Calculated properties

crystal & symmetry & system & theory & remark & result \\
\hline
monoclinic RhSbAs & P21/c & H in an interstitial position & r2SCAN with HSE06 band edges & - & E(+/0) - E_VBM 0.58 eV; donor ionization energy (+/0) 0.01 eV \\
monoclinic ordered Hf0.5Zr0.5O2 & Pc & vacancy on the Hf sublattice, an ordered alloy & r²SCAN & the host may rearrange around v_Hf(-1); v_Hf can rearrange into a lower defect & E(-/2-) - E_VBM 1.12 eV \\
rhombohedral In6MoO12 & R-3 & vacancy on the In sublattice & HSE & further charges may be stable & E(2+/+) - E_VBM 1.79 eV; E_CBM - E(2+/+) 1.88 eV; E(+/3-) - E_VBM 1.82 eV; E_CBM - E(+/3-) 1.85 eV \\
Ge4Se3S & P-1 & Ta on Ge's site, site 2i at 0.24 0.62 0.62 & DD-RSH-CAM & - & E(2+/+) - E_VBM 0.35 eV; E_CBM - E(2+/+) 1.10 eV; E(+/0) - E_VBM 0.69 eV; donor ionization energy (+/0) 0.76 eV; acceptor ionization energy (0/-) 1.11 eV; E_CBM - E(0/-) 0.34 eV \\
tetragonal ordered CdTe0.25Se0.25S0.5 & I-42m & In substituting for Cd & r2SCAN+rVV10 with HSE06 band edges & - & E(+/0) - E_VBM 1.57 eV; donor ionization energy (+/0) 0.02 eV \\
monoclinic LaAs2P3 & P21/m & H in an interstitial position & r2SCAN with HSE06 band edges & - & E(+/0) - E_VBM 0.07 eV; donor ionization energy (+/0) 0.02 eV \\
monoclinic Rb2WO4 & C2/m & O self-interstitial & r2SCAN with HSE06 band edges & - & E(+/0) - E_VBM 0.66 eV; donor ionization energy (+/0) 5.51 eV; acceptor ionization energy (0/-) 3.32 eV; E_CBM - E(0/-) 2.86 eV; E(-/2-) - E_VBM 4.89 eV; E_CBM - E(-/2-) 1.28 eV \\
Ba4TiSb4 & P42/nmc & Ta on Ti's site & HSE & further charges may be stable & E(+/0) - E_VBM 1.06 eV; donor ionization energy (+/0) 0.03 eV \\